Calculated properties

compound	system	functional	remark	specific resistance added to the clean boundary's [fΩ m²]	specific resistance [fΩ m²]	mean electron reflection probability [%]	Landauer conductance per area [×10¹⁵ S/m²]
bcc W Σ9 (114)[1-10] symmetrical tilt grain boundary containing Ru	substitutional at W site, 4.69 solute atoms/nm²	PBEsol + Landauer transport	the same calculation in r2SCAN missed its lab check on pure metals' clean boundaries; the functionals differ widely on the added resistance; may not be converged	0.020	1.24	54.2	0.4358